Calculated properties

When Ge1 O6 Si2 [C2] (sheared by +4.5% between the [010] and [100] axes) is calculated with PBE+D3(BJ), the energy relative to the unstrained cell is 2.297 meV/atom and the shear stress is 1.239 GPa. When Mo2 P4 Ta1 W1 [Amm2] (-1% equibiaxial strain in (001)) is calculated with PET-OMat-S (machine-learned potential), the energy relative to the unstrained cell is 4.102 meV/atom and the mean in-plane stress, positive in tension is -4.545 GPa. When Cd6 Se5 Te1 [R3] (uniaxial ε_[0001] = +2%, ε⊥ = 0) is calculated with MACE-MPA-0 (machine-learned potential), the energy relative to the unstrained cell is 2.540 meV/atom and the uniaxial stress, positive in tension is 1.290 GPa. When Al1 As1 Ga1 Sb1 [P3m1] (biaxially strained by -1.5% in the (0001) plane, cell otherwise fixed) is calculated with PBE, the energy relative to the unstrained cell is 5.229 meV/atom and the mean in-plane stress, positive in tension is -2.068 GPa. When Ca1 Cd1 Ge2 Li4 [R3̄m] (biaxially strained by +2% in the (0001) plane, cell otherwise fixed) is calculated with SevenNet-0 (machine-learned potential), the energy relative to the unstrained cell is 3.747 meV/atom and the mean in-plane stress, positive in tension is 1.552 GPa. When Ge1 Si2 Sn1 [Cm] (-0.5% equibiaxial strain in (001)) is calculated with SevenNet-0 (machine-learned potential), the energy relative to the unstrained cell is 0.362 meV/atom and the mean in-plane stress, positive in tension is -0.481 GPa. When WCoPtNi [Pmmm] (+1.6% biaxial strain in the (001) plane) is calculated with MACE-MPA-0 (machine-learned potential), the energy relative to the unstrained cell is 7.980 meV/atom and the mean in-plane stress, positive in tension is 5.815 GPa. We ran MACE-MPA-0 (machine-learned potential) on a sheet of VSnS2Se2 (+0.75% uniaxial strain in its plane, at right angles to a shortest lattice vector) and found that its energy relative to the unstrained cell is 0.331 meV/atom and its uniaxial stress, positive in tension is 0.361 N/m. When Si3 Sn1 [P3m1] (+1.6% equibiaxial strain in (0001)) is calculated with PET-OMAD-S (machine-learned potential), the energy relative to the unstrained cell is 5.373 meV/atom and the mean in-plane stress, positive in tension is 2.283 GPa. When Mg1 O2 Zn1 [P4mm] (-1.5% uniaxial strain parallel to [001]) is calculated with PET-OMAD-S (machine-learned potential), the energy relative to the unstrained cell is 1.417 meV/atom and the uniaxial stress, positive in tension is -3.209 GPa. We ran PBE on Ge1 Si2 Sn3 [P3m1] (biaxially strained by +1% in the (101̄0) plane, cell otherwise fixed) and found that its energy relative to the unstrained cell is 1.834 meV/atom and its mean in-plane stress, positive in tension is 1.200 GPa. We ran PBE+D3 on As3 Ga5 In1 Sb3 [Cm] (sheared by +2.25% between the [100] and [010] axes) and found that its energy relative to the unstrained cell is 1.131 meV/atom and its shear stress is 0.588 GPa. We ran rigid-ion Morse (force field) on zinc tin trioxide [R32] (-2.4% equibiaxial strain in (0001)) and found that its energy relative to the unstrained cell is 13.30 meV/atom and its mean in-plane stress, positive in tension is -8.246 GPa. When La8N4S3Se3 [Pm] (-2.25% biaxial strain in the (001) plane) is calculated with CHGNet 0.3.0 (machine-learned potential), the energy relative to the unstrained cell is 5.527 meV/atom and the mean in-plane stress, positive in tension is -1.502 GPa. We ran PET-OMat-S (machine-learned potential) on C4 Mo1 Ta2 W1 [Amm2] (biaxially strained by +3% in the (010) plane, cell otherwise fixed) and found that its energy relative to the unstrained cell is 41.07 meV/atom and its mean in-plane stress, positive in tension is 18.72 GPa. We ran PET-OMAD-S (machine-learned potential) on Cd4 S3 Se1 [Cm] (-1.5% equibiaxial strain in (001)) and found that its energy relative to the unstrained cell is 2.500 meV/atom and its mean in-plane stress, positive in tension is -1.053 GPa. We ran PET-OMat-S (machine-learned potential) on RhIrO4 [Cmmm] (+2.25% shear strain between [100] and [001]) and found that its energy relative to the unstrained cell is 1.921 meV/atom and its shear stress is 2.543 GPa. When O6 Pb2 Sn1 Ti1 [R3m] (biaxially strained by +2% in the (0001) plane, cell otherwise fixed) is calculated with PBE, the energy relative to the unstrained cell is 9.413 meV/atom and the mean in-plane stress, positive in tension is 5.700 GPa. We ran r2SCAN on zinc-blende InSb [F-43m] (-0.5% uniaxial strain along [111]) and found that its energy relative to the unstrained cell is 0.169 meV/atom and its uniaxial stress, positive in tension is -0.326 GPa. We ran r2SCAN on Cs2 F12 Zn3 Zr1 [R3̄m] (+1.2% equibiaxial strain in (0001)) and found that its energy relative to the unstrained cell is 1.245 meV/atom and its mean in-plane stress, positive in tension is 1.208 GPa. When ScSnSe2I [I-4m2] (+2% uniaxial strain along [001]) is calculated with PBE, the energy relative to the unstrained cell is 2.234 meV/atom and the uniaxial stress, positive in tension is 1.076 GPa. When C3 Mo2 W1 [P6̄m2] (-1% uniaxial strain parallel to [11̄00]) is calculated with PET-MAD-S 1.6 (machine-learned potential), the energy relative to the unstrained cell is 1.500 meV/atom and the uniaxial stress, positive in tension is -4.555 GPa. We ran SevenNet-l3i5 (machine-learned potential) on Se1 Te2 Zn3 [I4̄m2] (+1.2% uniaxial strain parallel to [001]) and found that its energy relative to the unstrained cell is 0.376 meV/atom and its uniaxial stress, positive in tension is 0.369 GPa. We ran PET-MAD-S 1.6 (machine-learned potential) on ε-AuSn₂ (biaxially strained by +1.5% in the (001) plane, cell otherwise fixed) and found that its energy relative to the unstrained cell is 5.885 meV/atom and its mean in-plane stress, positive in tension is 2.433 GPa. We ran SevenNet-0 (machine-learned potential) on C1 N3 Nb4 [Cmmm] (sheared by +2.25% between the [001] and [010] axes) and found that its energy relative to the unstrained cell is 0.835 meV/atom and its shear stress is 1.065 GPa. When Ge3 Si1 [P6̄m2] (+2% uniaxial strain parallel to [0001]) is calculated with r2SCAN, the energy relative to the unstrained cell is 4.694 meV/atom and the uniaxial stress, positive in tension is 3.551 GPa. We ran PET-OMat-S (machine-learned potential) on Al1 Bi2 Ga1 [P3m1] (-4.5% uniaxial strain parallel to [0001]) and found that its energy relative to the unstrained cell is 14.19 meV/atom and its uniaxial stress, positive in tension is -2.942 GPa. We ran PET-OMat-S (machine-learned potential) on a 2D slab of Bi3 Sb1 Te6 (strained +0.5% along both in-plane axes) and found that its energy relative to the unstrained cell is 0.322 meV/atom and its mean in-plane stress, positive in tension is 0.302 N/m. When Ga7AlP3As5 [Cm] (-3% uniaxial strain along [001]) is calculated with PET-OMAD-S (machine-learned potential), the energy relative to the unstrained cell is 6.425 meV/atom and the uniaxial stress, positive in tension is -3.141 GPa. When Ga1 N2 Sc1 [P3m1] (+1% equibiaxial strain in (112̄0)) is calculated with PET-OMAD-S (machine-learned potential), the energy relative to the unstrained cell is 1.963 meV/atom and the mean in-plane stress, positive in tension is 2.481 GPa. When beta-MoSi2 [P6222] (+2.4% biaxial strain in the (0001) plane) is calculated with PET-OMAD-S (machine-learned potential), the energy relative to the unstrained cell is 16.15 meV/atom and the mean in-plane stress, positive in tension is 7.718 GPa. When anatase-type zirconium(IV) oxide (+3% equibiaxial strain in (001)) is calculated with PBEsol, the energy relative to the unstrained cell is 19.77 meV/atom and the mean in-plane stress, positive in tension is 7.594 GPa.